Ge2Ni2Pr (space group I4/mmm) by DFT-r2SCAN (remark: 4f moments left out) → net magnetization 0.0 μ_B/atom
Ag (111)/Ga2O3 (0001) (corundum type) interface by r²SCAN+rVV10 → interfacial spacing d 2.20 Å
MgH2 (101) covered by Si3Ge (210) [diamond structure (310)] by r²SCAN+rVV10 with HSE06 band edges → valence band offset Ev(film) − Ev(substrate) 2.73 eV, conduction band offset Ec(film) − Ec(substrate) -1.33 eV
PbTe (100) deposited on TiO2 (100) (P4_2/mnm) by r²SCAN+rVV10 → work of separation (WoS) 0.474 J/m², minimum distance across the interface d_min 2.60 Å, interface dipole potential -0.615 eV
rhombohedral MoS2 (0001) deposited on TiO2 (101) (P4_2/mnm) by r²SCAN+rVV10 → work of separation (WoS) 0.377 J/m², minimum distance across the interface d_min 2.99 Å, interface dipole potential -0.174 eV
Ti3Al (0001) deposited on LaOF (001) by r²SCAN+rVV10 (remark: this method failed a lab check: work of separation) → work of separation (WoS) 1.67 J/m²
BaTe (100) deposited on LaYO3 (100) by r²SCAN+rVV10 → work of separation (WoS) 0.667 J/m², minimum distance across the interface d_min 2.54 Å, interface dipole potential -0.124 eV
Y2Te3 (space group R-3m) by r²SCAN+D4 → net magnetization 0.0 μ_B/atom
PrMg (100) deposited on BeSe (110) by r²SCAN+rVV10 → minimum distance across the interface d_min 2.81 Å, interface dipole potential -1.46 eV
Mg2SSe2Zn (space group Cmc2_1), (110) surface plane by DFT-r2SCAN → valence band maximum below the vacuum level 6.5 eV
CaO (100) covered by InGaN2 (010) [wurtzite (10-10)] by r²SCAN+rVV10 with HSE06 band edges → valence band offset Ev(film) − Ev(substrate) 0.971 eV, conduction band offset Ec(film) − Ec(substrate) -2.75 eV
Fd-3m YRh2(100) on R-3m As(0001) by r²SCAN+rVV10 → work of separation (WoS) 2.72 J/m², minimum distance across the interface d_min 2.32 Å, interfacial contact potential -0.659 eV
SiGe (110) covered by MnTe (0001) by r²SCAN+rVV10 with HSE06 band edges → valence band offset Ev(film) − Ev(substrate) -0.0812 eV, conduction band offset Ec(film) − Ec(substrate) -0.0243 eV
AuSn (10-11) deposited on LiZnP (110) by r²SCAN+rVV10 (remark: this method failed a lab check: work of separation) → work of separation (WoS) 0.972 J/m²
YAg (110) on ScAlO3 (001) by r²SCAN+rVV10 with HSE06 band edges (remark: this method failed a lab check: a barrier's change between two metals on one substrate) → φBn 2.09 eV, φBp 4.44 eV
YN (100) covered by ZnTe (110), coincidence cell 2 by r²SCAN+rVV10 with HSE06 band edges → valence band offset Ev(film) − Ev(substrate) 0.0702 eV, conduction band offset Ec(film) − Ec(substrate) 1.04 eV